Simulation summary

Task: estimate the DFT (r2SCAN) result for the (100) surface of Pd8AuZn2 in C2/m (13.1 Å film).
Answer: near-Fermi-level density of states (DOS, window half-width ≈ 0.2 eV) 0.840 states/eV per atom

Task: estimate the vdW-DF2 result for the (100) face of Ba2ThAg2Se5 in C2/m (t_film = 6.3 Å) (remark: doubtful: it includes the strain energy of another functional's geometry).
Answer: surface energy σ 0.6 J/m²

Q: What does hybrid DFT (HSE06) give for a neutral As-site vacancy in SrCaMgPAs in Cmc2_1 (60-atom supercell, elemental reference states) (remark: doubtful: it includes the strain energy of another functional's geometry)?
A: The formation energy is 4.4 eV.

Task: estimate the HISS result for the (100) face of Ti2Se in C2/m (t_film = 13.7 Å).
Answer: near-Fermi-level density of states (DOS, window half-width ≈ 0.2 eV) 0.384 states/eV per atom

Task: estimate the HSE06@PBE result for a sheet of InGaSe2 in P3m1 (layer count 1).
Answer: computed smallest direct gap 2.423 eV

Q: What does DFT (LDA) give for a neutral Y-on-In antisite in Y4In2O in I4/mmm (35-atom supercell, elemental reference states) (remark: doubtful: it includes the strain energy of another functional's geometry)?
A: The formation energy is 2.8 eV.

Q: What does r²SCAN+D3(BJ) give for Hf4Se7Te in P3m1?
A: The near-Fermi-level density of states (DOS, window half-width ≈ 0.4 eV) is 0.152 states/eV per atom.

Task: estimate the hybrid DFT (HSE06) result for Y5PdIn4 in P4/mmm.
Answer: computed bandgap energy 0.0 eV

Task: estimate the vdW-DF3-opt2 result for CdZn3Se2Te2 in Amm2 (remark: doubtful: it includes the strain energy of another functional's geometry).
Answer: enthalpy of formation -0.5 eV per atom

Task: estimate the DFT (r2SCAN) result for Si incorporated on the N sublattice (6-fold site) in wurtsalt ZnZrN2 (sublattice concentration 1/18) (remark: doubtful).
Answer: computed max. energy gap near E_F 0.835 eV

Task: estimate the hybrid DFT (HSE06) result for a neutral Mo-on-Mn antisite in Mo2CrMn3 in R-3m (24-atom supercell, elemental reference states) (remark: doubtful: it includes the strain energy of another functional's geometry).
Answer: formation energy -1.3 eV

Task: estimate the EAM (force field) result for Mg3ZrCu4 in R-3m.
Answer: Hill shear modulus 24.95 GPa, VRH Young's modulus 68.22 GPa, C11 133.2 GPa, C12 69.75 GPa, C13 51.16 GPa and C33 160.0 GPa

Q: What does DFT (LDA) give for the (10-10) face of NiGe (nickel germanide) in P6/mmm (t_film = 5.7 Å)?
A: The E_vac − E_F is 5.0 eV.

Task: estimate the rMS-RPBEl result for a (110) film of LiNi2Si (roughly 10 Å in thickness, outermost Li sites occupied by Cu).
Answer: computed bandgap energy 0.0 eV

Q: What does r²SCAN+SOC give for Sb substituting for Bi in La4Bi2AsN2 in C2/m (1 in 6) (remark: doubtful: it includes the strain energy of another functional's geometry)?
A: The energy of substitution is -0.2 eV.

Q: What does SevenNet-0 (machine-learned potential) give for Sc3PdCu2Zn3 in P-62m?
A: The Hill shear modulus is 21.49 GPa, the VRH Young's modulus is 59.99 GPa, the C11 is 135.5 GPa, the C12 is 87.16 GPa, the C13 is 87.50 GPa and the C33 is 95.17 GPa.

Q: What does DFT-PBEsol give for I incorporated on the Se sublattice in Cd4SSeTe2 in Amm2 (sublattice concentration 1/4)?
A: The energy of substitution is 0.6 eV.

Q: What does HISS+SOC give for the (100) face of ScTaCo2Bi2 in Pmn2_1 (t_film = 4.3 Å)?
A: The computed bandgap energy is 0.7 eV.

Q: What does DFT-PBEsol give for As incorporated on the Si sublattice in Ti2RhSi2 in P4/mbm (sublattice concentration 1/12)?
A: The near-Fermi-level density of states (DOS, window half-width ≈ 0.4 eV) is 0.568 states/eV per atom.

Task: estimate the r²SCAN+SOC result for VPdS2 in P-6m2.
Answer: near-Fermi-level density of states (DOS, window half-width ≈ 0.2 eV) 0.593 states/eV per atom and mean Fermi velocity ⟨v_F⟩ 2.967 10⁵ m/s

Task: estimate the DFT-PBEsol result for a (100) film of CuFeSb (roughly 8 Å in thickness, outermost Cu sites occupied by Ag).
Answer: total magnetic moment per atom 0.7 μ_B/atom

Task: estimate the DFT-PBEsol result for LaIrZn in P-6m2 (remark: without LO-TO splitting).
Answer: maximum zone-center phonon frequency (no LO-TO splitting) 221 cm⁻¹

Q: What does r²SCAN+rVV10 give for PdAuIn2 in Fm-3m?
A: The enthalpy of formation is -0.3 eV per atom.

Task: estimate the DD-RSH-CAM result for Cd substituting for In in In2Si2O7 in Fd-3m (1 in 8).
Answer: computed energy gap between occupied and unoccupied states 0.000 eV, net spin magnetic moment per cell 1 μ_B and max. atomic spin moment m_s 0.157 μ_B

Q: What does BEEF-vdW give for Zr5AlC2 in P-6m2?
A: The near-Fermi-level density of states (DOS, window half-width ≈ 0.4 eV) is 0.589 states/eV per atom.

Task: estimate the PET-OMat-S (machine-learned potential) result for V2Ni3PtSi6 in Fmm2.
Answer: polycrystalline transverse sound velocity 3.035 km s⁻¹ and elastic-constant Debye temperature T_D 418.8 K

Q: What does DFT (r2SCAN) give for the (100) surface of LaScTiIr2 in I-4m2 (8.5 Å film)?
A: The near-Fermi-level density of states (DOS, window half-width ≈ 0.2 eV) is 0.926 states/eV per atom.

Q: What does DFT (LDA) give for the (10-10) face of Zr3CoNi2Al3 in P-62m (t_film = 11.7 Å)?
A: The near-Fermi-level density of states (DOS, window half-width ≈ 0.2 eV) is 0.850 states/eV per atom.

Task: estimate the DFT-PBEsol result for Pt5NiP in P4/mmm (remark: not the ground state; doubtful).
Answer: near-Fermi-level density of states (DOS, window half-width ≈ 0.4 eV) 1.176 states/eV per atom

Task: estimate the hybrid DFT (HSE06) result for the (010) face of Ca2CuGe2 in C2/m (t_film = 6.5 Å).
Answer: computed bandgap energy 0.0 eV

Q: What does DFT (LDA) give for the (100) face of HgZn2Te3 in I-4m2 (t_film = 8.8 Å)?
A: The IP is 5.2 eV.

Q: What does hybrid DFT (HSE06) give for the (110) face of Hf5Rh4Zn in P4/mmm (t_film = 9.3 Å)?
A: The E_vac − E_F is 4.1 eV.